Simulation summary

crystal; symmetry; system; functional; remark; result
Cu2Ca3O5(010) surface; Immm; slab thickness = 7.6 Å; r²SCAN+D4; -; IP 4.09 eV
tetragonal TiPbO3; -; P replacing Ti (PTi), site fraction 1/8; PBEsol; doubtful; "net spin magnetic moment per cell 0.109 Bohr magnetons; largest on-site spin moment 0.014 Bohr magnetons"
Nb2PdTe6; C2/m; -; r²SCAN+D3(BJ)-ATM; -; DOS within ~0.2 eV of EF 0.282 states/eV per atom
CoRhNb2(110) surface; P4/mmm; slab thickness = 7.9 Å; HSE06; -; computed bandgap 0.00 eV